Computed values

Task: estimate the PBE0 result for CdTaVO₆ (Cm) (remark: doubtful: it includes the strain energy of another functional's geometry).
Answer: mixing energy relative to CdV₂O₆ and CdTa₂O₆ in the C2/m structure 15.27 meV per atom